Relaxed structures from a DFT study of an Al vacancy near the interface of SiO2 on the polar faces of Al0.25Ga0.75N

They can include metastable forms and reference structures, such as a clean host or a free molecule. Learned potentials proposed many of the starting structures, and made any amorphous part.

A periodic cell (Al19Ga59H6N75O73Si33, charge +1), relaxed in r2SCAN:
265
Lattice="11.4786 0 0 -0.4415 11.4701 0 0.8757 -0.6175 24.9292" pbc="T T T"
N 2.297 8.841 0.45
N 8.51 7.188 0.501
N 6.393 4.707 0.602
N 3.073 5.607 0.606
N 5.509 8.224 0.622
N 4.619 11.083 0.575
N 9.396 4.167 0.674
N 0.158 6.446 0.699
N 7.815 10.354 0.845
N 1.879 0.412 0.866
N 10.377 1.137 0.927
N 7.233 1.884 0.86
N 4.13 2.683 0.94
N 1.013 3.378 0.856
N 10.759 9.571 0.85
Ga 10.301 7.722 1.243
Ga 4.085 9.314 1.233
Ga 6.791 0.066 1.347
Ga 3.738 0.844 1.313
Ga 11.156 4.704 1.34
Ga 8.024 5.442 1.263
Ga 1.941 7.036 1.261
Ga 7.242 8.54 1.323
Al 1.055 10.065 1.291
Ga 9.017 2.398 1.398
Ga 2.788 3.944 1.44
Al 0.593 1.646 1.469
Ga 5.895 3.145 1.499
Al 9.5 10.866 1.452
N 8.04 5.459 3.237
N 1.975 7.02 3.247
N 10.282 7.73 3.22
N 4.107 9.248 3.229
N 1.107 9.99 3.207
N 6.779 0.093 3.3
N 3.729 0.865 3.287
N 0.631 1.647 3.329
N 8.98 2.414 3.345
N 11.174 4.697 3.285
N 7.181 8.507 3.269
N 9.457 10.807 3.322
N 5.914 3.208 3.405
N 2.807 3.996 3.364
N 5.015 6.236 3.54
Ga 1.955 0.333 3.887
Ga 10.33 1.134 3.94
Ga 9.397 4.217 3.923
Al 6.335 4.973 3.92
Al 3.251 5.751 3.905
Ga 0.169 6.49 3.875
Ga 8.52 7.234 3.898
Al 5.438 8.02 3.854
Al 2.389 8.766 3.886
Ga 10.791 9.51 3.874
Ga 7.674 10.29 3.926
Ga 4.577 11.036 3.925
Ga 7.217 1.877 3.965
Ga 4.125 2.662 3.952
Ga 1.03 3.439 3.952
N 1.944 0.348 5.832
N 6.34 4.971 5.835
N 3.225 5.76 5.828
N 5.428 8.051 5.796
N 2.41 8.747 5.815
N 10.783 9.522 5.822
N 10.325 1.123 5.874
N 7.199 1.845 5.903
N 4.121 2.657 5.891
N 0.999 3.45 5.884
N 9.45 4.223 5.873
N 0.191 6.46 5.853
N 8.532 7.255 5.854
N 7.634 10.322 5.884
N 4.605 11.021 5.891
Al 1.928 6.996 6.429
Al 6.772 0.096 6.492
Ga 3.704 0.848 6.487
Ga 0.623 1.629 6.482
Ga 8.987 2.407 6.462
Ga 5.904 3.186 6.496
Ga 2.785 3.962 6.462
Al 11.191 4.706 6.457
Ga 8.095 5.473 6.521
Ga 5.016 6.259 6.488
Ga 10.313 7.753 6.465
Ga 7.19 8.52 6.503
Al 4.144 9.27 6.46
Ga 1.064 10.04 6.466
Ga 9.442 10.791 6.458
N 11.191 4.677 8.345
N 1.936 6.969 8.333
N 6.769 0.115 8.388
N 3.68 0.894 8.442
N 0.659 1.584 8.426
N 8.985 2.392 8.383
N 2.818 3.926 8.399
N 10.287 7.78 8.417
N 4.184 9.242 8.374
N 1.075 10.103 8.433
N 9.45 10.774 8.397
N 5.873 3.232 8.451
N 8.045 5.452 8.476
N 5.068 6.255 8.497
N 7.143 8.49 8.471
Al 4.124 2.68 8.948
Ga 0.127 6.471 8.949
Ga 2.388 8.769 8.931
Ga 10.319 1.11 8.986
Ga 7.217 1.915 9.034
Ga 1.039 3.397 9.041
Ga 9.426 4.172 9.024
Ga 3.284 5.694 9.035
Ga 7.669 10.293 9.012
Ga 4.568 11.052 9.039
Al 1.967 0.377 9.063
Al 6.324 4.959 9.135
Ga 8.524 7.25 9.105
Ga 10.79 9.547 9.089
Al 5.427 8.014 9.155
N 4.092 2.738 10.787
N 10.308 1.125 10.889
N 9.443 4.109 10.937
N 0.161 6.499 10.878
N 2.37 8.694 10.866
N 7.703 10.296 10.929
N 2.002 0.399 11.013
N 7.262 1.922 10.984
N 0.999 3.317 10.99
N 3.21 5.728 11.024
N 4.54 11.031 11.026
N 6.323 4.937 11.098
N 8.541 7.249 11.051
N 10.839 9.585 11.098
Al 1.886 6.963 11.202
N 5.35 8.084 11.151
Ga 6.799 0.118 11.531
Ga 3.816 1.011 11.534
Ga 11.207 4.678 11.528
Al 0.559 1.544 11.575
Al 9.027 2.372 11.571
Ga 5.827 3.088 11.588
Ga 1.195 10.063 11.605
Ga 9.44 10.839 11.563
Ga 2.757 3.901 11.653
Ga 8.16 5.412 11.663
Ga 10.336 7.748 11.736
Ga 7.219 8.548 11.695
Al 3.952 9.344 11.668
Ga 4.982 6.221 11.808
O 5.065 1.96 13.028
O 2.663 9.769 13.113
O 11.72 0.953 13.189
H 2.793 3.787 13.176
O 6.953 -0.063 13.3
O 9.318 2.136 13.261
O 11.397 5.143 13.267
H 10.503 7.841 13.265
O 8.705 5.239 13.375
O 7.537 8.914 13.461
O 4.996 6.018 13.629
O 9.095 11.037 13.74
Si 10.303 1.083 13.972
Si 7.508 10.408 14.052
Si 10.092 5.23 14.198
Si 5.2 2.261 14.644
O 3.271 7.69 14.573
Si 3.003 9.273 14.679
O 6.382 3.398 14.756
O 4.402 10.028 14.898
Si 4.135 6.355 14.954
O 3.725 2.716 15.13
O 10.159 4 15.232
O 2.989 5.229 15.234
O 10.093 6.554 15.168
O 10.627 1.454 15.508
O 5.597 1.005 15.565
O 6.923 10.473 15.569
O 1.151 3.234 15.685
Si 2.686 3.747 15.819
O 1.895 9.525 15.827
O 7.751 5.583 15.871
Si 5.371 10.903 15.856
Si 11.069 2.949 16.026
Si 7.116 4.069 16.054
O 5.029 6.595 16.325
Si 8.938 6.664 16.285
O 8.632 8.261 16.514
O 10.924 9.638 16.645
O 8.128 3.006 16.733
O 5.911 4.277 17.122
Si 0.969 9.371 17.169
Si 9.473 9.383 17.35
O 4.876 10.541 17.342
O 2.979 3.778 17.385
O 10.615 3.061 17.587
O 8.619 10.738 17.626
Si 5.577 5.771 17.653
O 9.458 6.169 17.739
O 1.071 7.91 17.911
Si 9.055 2.961 18.076
O 1.439 10.509 18.245
O 6.911 6.282 18.475
Si 3.129 4.602 18.745
O 4.379 5.638 18.72
O 9.872 8.896 18.849
O 8.867 1.582 18.873
Si 8.416 5.774 18.92
Si 4.924 10.992 18.894
Si 8.468 0.028 18.955
O 1.82 5.522 18.98
O 4.477 0.871 19.095
O 8.557 4.16 19.064
O 6.893 -0.086 19.157
Si 1.374 7.048 19.278
Si 1.683 -0.389 19.765
O 3.4 3.421 19.804
O 4.448 9.709 19.787
O 2.087 1.167 19.947
O 2.591 7.801 20.029
Si 3.573 1.837 20.053
Si 9.947 9.827 20.186
O 11.19 10.849 20.19
O 8.893 6.482 20.29
O 11.567 6.871 20.271
O 8.652 10.774 20.266
Si 3.267 9.095 20.719
O 2.155 10.266 20.823
Si 10.178 7.112 21.054
O 10.033 8.703 21.325
O 4.32 1.856 21.484
O 5.785 -0.295 22.064
O 3.649 8.644 22.248
Si 5.238 1.124 22.562
O 10.111 6.451 22.571
O 6.166 8.606 23.076
O 5.364 4.171 23.151
O 1.544 7.324 23.249
O 6.452 1.901 23.313
O 8.802 4.083 23.3
O 11.51 4.259 23.284
O 2.773 4.745 23.264
O 10.206 1.904 23.388
O 7.425 6.237 23.439
O 1.566 0.892 23.495
Ga 6.022 10.339 23.506
O 8.199 -0.576 23.565
Ga 7.032 3.677 23.614
O 4.728 6.599 23.612
O 8.749 8.336 23.576
Si 2.694 8.386 23.553
O 10.352 10.355 23.595
O 4.145 0.632 23.728
Ga 1.19 5.584 23.67
Si 8.974 6.754 23.689
O 2 9.867 23.668
Si 10.22 3.454 23.775
Si 4.242 5.06 23.806
Ga 11.303 0.59 23.871
Si 6.192 7.241 23.865
Si 2.723 -0.056 24.032
Si 8.885 9.866 23.997
H 8.064 1.247 24.763
H 1.929 2.746 24.76
H 11.578 9.047 24.758
H 5.087 2.112 24.855

A periodic cell (Al19Ga59H6N75O73Si33, charge -1, net moment 2 μB), relaxed in r2SCAN:
265
Lattice="11.4786 0 0 -0.4415 11.4701 0 0.8757 -0.6175 24.9292" pbc="T T T"
N 8.506 7.191 0.5
N 2.287 8.85 0.454
N 6.454 4.665 0.59
N 3.061 5.646 0.625
N 5.482 8.159 0.612
N 4.607 11.083 0.564
N 9.402 4.167 0.667
N 0.15 6.457 0.714
N 7.815 10.343 0.848
N 1.877 0.42 0.87
N 10.378 1.139 0.939
N 7.229 1.879 0.869
N 4.13 2.702 0.946
N 1.025 3.386 0.867
N 10.759 9.578 0.857
Ga 10.283 7.728 1.243
Ga 4.121 9.292 1.217
Ga 6.785 0.058 1.331
Ga 3.75 0.847 1.301
Ga 11.153 4.704 1.341
Ga 8.048 5.452 1.276
Ga 1.916 7.065 1.289
Ga 7.178 8.523 1.309
Al 1.057 10.072 1.297
Ga 9.008 2.4 1.398
Al 0.592 1.654 1.474
Ga 5.898 3.131 1.516
Ga 2.79 3.954 1.461
Al 9.488 10.864 1.456
N 8.031 5.452 3.244
N 10.271 7.726 3.224
N 4.1 9.236 3.231
N 1.101 9.988 3.214
N 6.772 0.087 3.296
N 3.727 0.862 3.285
N 0.624 1.645 3.336
N 8.973 2.409 3.349
N 11.164 4.693 3.29
N 1.963 7.017 3.265
N 7.162 8.493 3.266
N 9.446 10.801 3.327
N 5.909 3.201 3.417
N 2.798 3.992 3.379
N 4.995 6.202 3.491
Al 5.411 7.951 3.831
Ga 1.955 0.332 3.881
Ga 10.32 1.129 3.936
Ga 9.382 4.216 3.924
Al 6.29 4.995 3.918
Al 3.285 5.755 3.91
Ga 0.162 6.486 3.876
Ga 8.499 7.231 3.892
Al 2.39 8.76 3.885
Ga 10.781 9.504 3.87
Ga 7.653 10.269 3.913
Ga 4.572 11.015 3.911
Ga 7.207 1.869 3.962
Ga 4.122 2.66 3.954
Ga 1.025 3.44 3.954
N 1.938 0.343 5.832
N 6.346 4.952 5.841
N 3.2 5.75 5.842
N 5.419 8.05 5.792
N 2.401 8.739 5.822
N 10.774 9.516 5.823
N 10.317 1.116 5.874
N 7.193 1.835 5.906
N 4.114 2.652 5.898
N 0.989 3.443 5.889
N 9.444 4.215 5.877
N 0.178 6.454 5.86
N 8.521 7.246 5.855
N 7.624 10.314 5.881
N 4.597 11.016 5.891
Ga 5.009 6.249 6.44
Al 1.919 6.983 6.431
Al 4.145 9.258 6.448
Ga 9.428 10.783 6.447
Al 6.764 0.087 6.481
Ga 3.702 0.844 6.479
Ga 0.615 1.624 6.473
Ga 8.978 2.402 6.456
Ga 5.902 3.186 6.493
Ga 2.776 3.962 6.462
Al 11.181 4.699 6.456
Ga 8.08 5.463 6.521
Ga 10.297 7.744 6.457
Ga 7.168 8.509 6.492
Ga 1.057 10.032 6.453
N 11.183 4.669 8.346
N 1.924 6.966 8.342
N 6.761 0.108 8.386
N 3.672 0.886 8.444
N 0.649 1.579 8.423
N 8.977 2.387 8.382
N 2.809 3.915 8.404
N 10.276 7.773 8.412
N 4.177 9.236 8.373
N 1.066 10.098 8.427
N 9.439 10.771 8.392
N 5.866 3.223 8.456
N 8.041 5.446 8.483
N 5.063 6.247 8.489
N 7.137 8.483 8.471
Al 4.117 2.676 8.945
Ga 0.113 6.465 8.944
Ga 2.382 8.765 8.915
Al 1.956 0.371 9.045
Ga 10.309 1.106 8.973
Ga 7.208 1.909 9.026
Ga 1.033 3.393 9.039
Ga 9.416 4.167 9.024
Ga 3.284 5.686 9.018
Ga 7.657 10.281 9
Ga 4.562 11.043 9.025
Al 6.318 4.955 9.125
Ga 8.514 7.242 9.106
Al 5.422 8.003 9.138
Ga 10.778 9.537 9.068
N 4.087 2.725 10.787
N 10.302 1.121 10.883
N 9.436 4.103 10.94
N 0.153 6.489 10.873
N 2.362 8.69 10.856
N 7.693 10.291 10.925
N 1.988 0.388 11.002
N 7.258 1.914 10.982
N 0.995 3.309 10.991
N 3.207 5.721 11.019
N 4.534 11.022 11.024
N 6.318 4.932 11.099
N 8.538 7.244 11.054
N 5.344 8.078 11.148
N 10.827 9.576 11.077
Al 1.879 6.953 11.164
Ga 6.794 0.114 11.527
Ga 3.8 0.996 11.495
Ga 11.201 4.673 11.524
Ga 9.434 10.83 11.522
Al 0.551 1.541 11.564
Al 9.022 2.368 11.563
Ga 5.823 3.083 11.579
Ga 1.176 10.048 11.565
Ga 2.751 3.894 11.656
Ga 8.162 5.407 11.664
Ga 10.332 7.739 11.746
Ga 7.218 8.539 11.687
Al 3.946 9.333 11.658
Ga 4.976 6.215 11.796
O 5.087 1.984 13.042
O 2.686 9.741 13.115
O 11.717 0.959 13.186
H 2.801 3.787 13.177
O 6.95 -0.064 13.3
O 9.309 2.13 13.258
O 11.392 5.132 13.268
H 10.541 7.857 13.26
O 8.694 5.26 13.386
O 7.528 8.913 13.46
O 4.994 6.036 13.63
O 9.093 11.034 13.758
Si 10.299 1.078 13.964
Si 7.509 10.408 14.045
Si 10.086 5.235 14.192
Si 5.218 2.273 14.648
O 3.288 7.698 14.638
Si 3.013 9.279 14.685
O 6.392 3.417 14.781
O 4.398 10.053 14.92
Si 4.153 6.356 14.966
O 3.742 2.713 15.153
O 10.157 4 15.23
O 10.105 6.548 15.182
O 3.007 5.23 15.25
O 10.633 1.457 15.501
O 5.626 1.021 15.576
O 6.93 10.472 15.569
O 1.161 3.237 15.687
Si 2.698 3.747 15.824
O 1.889 9.544 15.82
O 7.763 5.583 15.904
Si 5.386 10.918 15.864
Si 11.074 2.952 16.014
Si 7.132 4.069 16.077
O 5.059 6.579 16.336
Si 8.958 6.664 16.297
O 8.64 8.261 16.524
O 8.143 3 16.748
O 10.922 9.654 16.65
O 5.935 4.267 17.159
Si 0.972 9.389 17.166
O 2.984 3.78 17.394
Si 9.474 9.39 17.357
O 4.902 10.56 17.355
O 10.633 3.06 17.583
O 8.614 10.743 17.635
Si 5.598 5.766 17.671
O 9.477 6.178 17.754
O 1.073 7.929 17.913
Si 9.078 2.963 18.086
O 1.445 10.533 18.233
O 6.928 6.282 18.496
O 4.391 5.64 18.729
Si 3.136 4.609 18.751
Si 5.375 -0.46 18.91
O 8.893 1.585 18.886
Si 8.439 5.782 18.937
O 9.876 8.904 18.852
Si 8.477 0.035 18.971
O 1.831 5.54 18.968
O 4.483 0.889 19.094
O 8.584 4.166 19.07
O 6.901 -0.06 19.174
Si 1.383 7.063 19.281
Si 1.689 -0.373 19.758
O 3.4 3.432 19.813
O 4.449 9.724 19.787
O 2.097 1.181 19.947
O 2.605 7.816 20.017
Si 3.585 1.848 20.07
Si 9.96 9.833 20.192
O 11.191 10.871 20.166
O 8.914 6.495 20.299
O 11.578 6.873 20.27
O 8.659 10.772 20.275
Si 3.274 9.108 20.731
O 2.151 10.272 20.81
Si 10.199 7.116 21.078
O 10.074 8.713 21.325
O 4.34 1.866 21.488
O 5.767 -0.298 22.072
O 3.637 8.657 22.249
Si 5.253 1.125 22.58
O 10.122 6.457 22.581
O 6.194 8.589 22.968
O 5.38 4.197 23.198
O 1.552 7.322 23.241
O 6.463 1.922 23.299
O 8.825 4.076 23.252
O 11.524 4.266 23.279
O 2.787 4.742 23.304
O 10.229 1.91 23.375
O 7.427 6.245 23.425
O 1.563 0.887 23.492
Ga 6.026 10.289 23.486
O 8.195 -0.582 23.567
Ga 7.062 3.69 23.604
O 4.715 6.638 23.574
O 8.774 8.341 23.561
Si 2.7 8.385 23.57
O 10.346 10.363 23.594
O 4.135 0.663 23.733
Ga 1.203 5.585 23.698
Si 8.967 6.757 23.696
O 2.011 9.874 23.666
Si 10.231 3.461 23.771
Si 4.255 5.108 23.811
Ga 11.302 0.591 23.893
Si 6.197 7.284 23.865
Si 2.725 -0.049 24.04
Si 8.881 9.865 24.011
H 8.054 1.246 24.773
H 1.942 2.753 24.771
H 11.575 9.055 24.766
H 5.092 2.143 24.863

A periodic cell (Al19Ga59H6N75O73Si33, net moment 3 μB), relaxed in r2SCAN:
265
Lattice="11.4786 0 0 -0.4415 11.4701 0 0.8757 -0.6175 24.9292" pbc="T T T"
N 8.503 7.188 0.498
N 2.29 8.847 0.45
N 6.449 4.666 0.582
N 3.06 5.639 0.616
N 4.612 11.073 0.576
N 9.403 4.162 0.657
N 0.146 6.452 0.699
N 5.464 8.116 0.657
N 10.757 9.573 0.849
N 7.803 10.33 0.845
N 1.877 0.416 0.863
N 10.375 1.132 0.929
N 7.231 1.875 0.862
N 4.129 2.693 0.937
N 1.022 3.38 0.854
Ga 10.288 7.726 1.236
Ga 4.095 9.302 1.228
Ga 6.79 0.059 1.34
Ga 3.743 0.843 1.302
Ga 11.153 4.7 1.331
Ga 8.056 5.442 1.26
Ga 1.906 7.064 1.27
Ga 7.206 8.518 1.318
Al 1.052 10.072 1.288
Ga 9.013 2.396 1.391
Ga 2.781 3.94 1.444
Al 9.486 10.86 1.446
Al 0.588 1.649 1.463
Ga 5.898 3.123 1.501
N 8.037 5.458 3.233
N 10.273 7.731 3.216
N 4.1 9.247 3.232
N 1.102 9.991 3.205
N 6.774 0.091 3.299
N 3.726 0.868 3.281
N 0.626 1.648 3.325
N 8.975 2.414 3.341
N 11.169 4.697 3.279
N 1.967 7.024 3.251
N 7.17 8.501 3.268
N 9.449 10.805 3.318
N 5.909 3.207 3.404
N 2.803 3.998 3.364
N 5.006 6.23 3.536
Ga 1.952 0.335 3.881
Ga 10.324 1.133 3.933
Ga 1.024 3.439 3.949
Ga 9.394 4.215 3.921
Al 6.342 4.962 3.926
Al 3.229 5.751 3.914
Ga 0.157 6.49 3.874
Ga 8.511 7.235 3.897
Al 5.431 8.029 3.86
Al 2.385 8.77 3.888
Ga 10.784 9.51 3.869
Ga 7.666 10.285 3.921
Ga 4.572 11.035 3.92
Ga 7.214 1.873 3.962
Ga 4.122 2.662 3.953
N 1.94 0.349 5.828
N 6.337 4.972 5.828
N 3.219 5.762 5.824
N 5.42 8.049 5.791
N 2.404 8.747 5.816
N 10.777 9.522 5.818
N 10.32 1.123 5.868
N 7.194 1.846 5.901
N 4.116 2.659 5.89
N 0.994 3.452 5.881
N 9.445 4.223 5.87
N 0.186 6.46 5.851
N 8.526 7.254 5.852
N 7.627 10.321 5.881
N 4.6 11.022 5.89
Al 1.923 6.995 6.431
Al 6.767 0.096 6.488
Ga 3.701 0.85 6.485
Ga 0.618 1.63 6.477
Ga 8.982 2.407 6.459
Ga 5.901 3.19 6.496
Ga 2.78 3.965 6.464
Al 11.185 4.706 6.457
Ga 8.088 5.473 6.525
Ga 5.013 6.258 6.488
Ga 10.306 7.753 6.463
Ga 7.181 8.518 6.503
Al 4.141 9.269 6.458
Ga 1.058 10.041 6.461
Ga 9.434 10.791 6.454
N 11.187 4.677 8.342
N 1.93 6.971 8.332
N 6.764 0.116 8.386
N 3.676 0.895 8.441
N 0.654 1.586 8.422
N 8.981 2.393 8.38
N 5.869 3.233 8.45
N 2.813 3.926 8.399
N 10.282 7.78 8.413
N 4.181 9.242 8.373
N 1.071 10.104 8.428
N 9.444 10.776 8.392
N 8.041 5.452 8.477
N 5.064 6.254 8.496
N 7.139 8.49 8.47
Al 4.12 2.684 8.949
Ga 2.384 8.769 8.926
Ga 10.314 1.111 8.98
Ga 7.213 1.916 9.031
Ga 1.035 3.4 9.043
Ga 9.421 4.173 9.026
Ga 3.28 5.694 9.034
Ga 0.121 6.472 8.951
Ga 7.663 10.291 9.008
Ga 4.565 11.052 9.035
Al 1.962 0.378 9.056
Al 6.323 4.96 9.136
Ga 8.52 7.249 9.111
Ga 10.783 9.546 9.082
Al 5.426 8.015 9.153
N 4.091 2.735 10.786
N 10.306 1.127 10.885
N 9.439 4.109 10.937
N 0.158 6.496 10.875
N 2.365 8.695 10.862
N 7.699 10.298 10.927
N 1.997 0.397 11.007
N 7.26 1.922 10.983
N 0.998 3.316 10.989
N 3.208 5.729 11.023
N 4.537 11.031 11.025
N 6.321 4.939 11.099
N 8.542 7.25 11.053
N 5.348 8.085 11.15
N 10.833 9.585 11.084
Al 1.88 6.961 11.194
Ga 6.799 0.119 11.529
Ga 3.81 1.01 11.52
Ga 11.203 4.679 11.528
Ga 9.439 10.838 11.543
Al 0.556 1.547 11.569
Al 9.026 2.375 11.566
Ga 5.825 3.089 11.584
Ga 1.184 10.06 11.585
Ga 2.753 3.899 11.66
Ga 8.166 5.414 11.668
Ga 7.223 8.546 11.691
Al 3.949 9.343 11.665
Ga 4.98 6.221 11.804
Ga 10.336 7.747 11.752
O 5.072 1.973 13.036
O 2.676 9.757 13.115
O 11.72 0.96 13.187
H 2.803 3.789 13.179
O 6.952 -0.06 13.3
O 9.312 2.134 13.258
O 11.396 5.139 13.269
H 10.542 7.86 13.266
O 8.699 5.259 13.384
O 7.533 8.916 13.46
O 4.996 6.029 13.631
O 9.096 11.037 13.744
Si 10.302 1.083 13.967
Si 7.511 10.41 14.046
Si 10.089 5.235 14.195
Si 5.207 2.267 14.647
O 3.278 7.693 14.606
Si 3.01 9.277 14.683
O 6.387 3.407 14.769
O 4.405 10.036 14.909
Si 4.145 6.356 14.961
O 3.733 2.713 15.147
O 10.155 3.997 15.227
O 3.001 5.23 15.247
O 10.105 6.547 15.183
O 10.63 1.455 15.504
O 5.612 1.012 15.569
O 6.932 10.475 15.568
O 1.156 3.237 15.687
Si 2.691 3.746 15.823
O 1.897 9.537 15.826
O 7.758 5.583 15.896
Si 5.383 10.91 15.857
Si 11.069 2.952 16.018
Si 7.124 4.069 16.066
O 5.046 6.591 16.331
Si 8.953 6.662 16.294
O 8.638 8.259 16.524
O 8.133 3.001 16.744
O 10.926 9.646 16.651
O 5.921 4.272 17.14
Si 0.973 9.38 17.169
O 4.896 10.551 17.346
O 2.978 3.778 17.393
Si 9.476 9.385 17.355
O 10.623 3.061 17.584
O 8.618 10.739 17.634
Si 5.588 5.77 17.661
O 9.469 6.173 17.752
O 1.076 7.92 17.914
Si 9.066 2.962 18.081
O 1.444 10.52 18.242
O 6.919 6.281 18.491
Si 3.134 4.606 18.749
O 4.385 5.641 18.724
Si 5.374 -0.469 18.899
O 8.882 1.583 18.882
Si 8.427 5.777 18.931
O 9.879 8.9 18.853
Si 8.475 0.031 18.965
O 1.827 5.531 18.981
O 4.483 0.88 19.09
O 8.57 4.162 19.07
O 6.9 -0.073 19.171
Si 1.38 7.056 19.282
Si 1.689 -0.38 19.763
O 3.406 3.428 19.81
O 4.449 9.716 19.782
O 2.095 1.175 19.947
O 2.598 7.81 20.028
Si 3.583 1.842 20.058
Si 9.957 9.83 20.191
O 11.194 10.86 20.183
O 8.902 6.487 20.299
O 11.574 6.872 20.274
O 8.659 10.773 20.273
Si 3.274 9.105 20.724
O 2.157 10.273 20.819
Si 10.189 7.113 21.066
O 10.055 8.708 21.328
O 4.337 1.857 21.482
O 5.768 -0.313 22.071
O 3.65 8.656 22.247
Si 5.248 1.113 22.565
O 10.117 6.452 22.578
O 6.177 8.593 23.088
O 5.38 4.175 23.195
O 1.563 7.311 23.237
O 6.461 1.899 23.299
O 8.821 4.07 23.251
O 11.52 4.255 23.268
O 2.775 4.71 23.307
O 10.218 1.898 23.374
O 7.421 6.229 23.439
O 1.561 0.883 23.489
Ga 6.021 10.32 23.507
O 8.197 -0.58 23.567
Ga 7.063 3.661 23.59
O 4.707 6.608 23.569
O 8.751 8.331 23.564
Si 2.701 8.384 23.555
O 10.346 10.346 23.605
O 4.139 0.647 23.729
Ga 1.194 5.577 23.677
Si 8.966 6.75 23.689
O 2.003 9.865 23.666
Si 10.228 3.45 23.758
Si 4.245 5.076 23.798
Ga 11.299 0.58 23.878
Si 6.18 7.232 23.879
Si 2.723 -0.056 24.03
Si 8.875 9.856 24.003
H 8.063 1.233 24.765
H 1.936 2.747 24.758
H 11.574 9.052 24.757
H 5.089 2.129 24.853
